First-principles data

strained cells' levels (r²SCAN, without spin-orbit coupling) run on Ag3CuIn4Te8 (P-4) finished: conduction-band deformation potential = 5.4 eV
strained cells' levels (r²SCAN, without spin-orbit coupling) run on orthorhombic ZrGeTe4 (Cmc21), temperature: 600, bands: hse06, carriers: electrons, doping: 19 finished: conduction-band deformation potential = 1.6 eV
strained cells' levels (r²SCAN, without spin-orbit coupling) run on rhombohedral CdAlSbTe (R3m) finished: conduction-band deformation potential = 6.7 eV
strained cells' levels (r²SCAN, without spin-orbit coupling) run on TeSe5 (C2) finished: conduction-band deformation potential = 3.8 eV
strained cells' levels (r²SCAN, without spin-orbit coupling) run on Sr4SeS3 (C2/m) finished: conduction-band deformation potential = 4.0 eV
strained cells' levels (r²SCAN, without spin-orbit coupling) run on chalcopyrite BeSiAs2 finished: conduction-band deformation potential = 2.6 eV
strained cells' levels (r²SCAN, without spin-orbit coupling) run on tetragonal AgHg2AlTe4 (I-42m) finished: conduction-band deformation potential = 5.7 eV
strained cells' levels (r²SCAN, without spin-orbit coupling) run on chalcopyrite zinc tin arsenide, temperature: 300, bands: hse06, carriers: electrons, doping: 19 finished: conduction-band deformation potential = 6.5 eV
strained cells' levels (r²SCAN, without spin-orbit coupling) run on trigonal In2Ga4O9 (P-3c1) finished: conduction-band deformation potential = 8.3 eV
strained cells' levels (r²SCAN, without spin-orbit coupling) run on monoclinic ZnBeGe2N4 (Pc), temperature: 900, bands: hse06, carriers: electrons, doping: 19 finished: conduction-band deformation potential = 6.1 eV
strained cells' levels (r²SCAN, without spin-orbit coupling) run on Sr2SeS (R-3m) finished: conduction-band deformation potential = 3.9 eV
strained cells' levels (r²SCAN, without spin-orbit coupling) run on trigonal RbCu3Se2 (P-3m1) finished: conduction-band deformation potential = 1.7 eV
strained cells' levels (r²SCAN, without spin-orbit coupling) run on monoclinic BaSe2S (P21), temperature: 600, bands: hse06, carriers: electrons, doping: 19 finished: conduction-band deformation potential = 0.7 eV
strained cells' levels (r²SCAN, without spin-orbit coupling) run on rock-salt lithium chloride finished: conduction-band deformation potential = 5.4 eV
strained cells' levels (r²SCAN, without spin-orbit coupling) run on monoclinic AgMgGaTe3 (Cm) finished: conduction-band deformation potential = 3.4 eV
strained cells' levels (r²SCAN, without spin-orbit coupling) run on wurtzite-stannite copper cadmium germanium sulfide (Pmn21) finished: conduction-band deformation potential = 6.1 eV
strained cells' levels (r²SCAN, without spin-orbit coupling) run on CaYO(BO3) (Pnma) finished: conduction-band deformation potential = 2.7 eV
strained cells' levels (r²SCAN, without spin-orbit coupling) run on tetragonal LiCuIn2Te4 (I-4) finished: conduction-band deformation potential = 4.3 eV
strained cells' levels (r²SCAN, without spin-orbit coupling) run on tetragonal Cd5OS4 (I-4m2) finished: conduction-band deformation potential = 3.2 eV
strained cells' levels (r²SCAN, without spin-orbit coupling) run on brownmillerite Sr2In2O5 (Ima2) finished: conduction-band deformation potential = 2.6 eV
strained cells' levels (r²SCAN, without spin-orbit coupling) run on tetragonal BiAl2Se4 (P4/nnc) finished: conduction-band deformation potential = 1.0 eV
strained cells' levels (r²SCAN, without spin-orbit coupling) run on monoclinic Ag2SiS3 (P21/c) finished: conduction-band deformation potential = 3.5 eV
strained cells' levels (r²SCAN, without spin-orbit coupling) run on monoclinic Ba2GeP2 (P21/c) finished: conduction-band deformation potential = 2.5 eV
strained cells' levels (r²SCAN, without spin-orbit coupling) run on tetragonal AgZn2GaSe4 (I-42m) finished: conduction-band deformation potential = 6.0 eV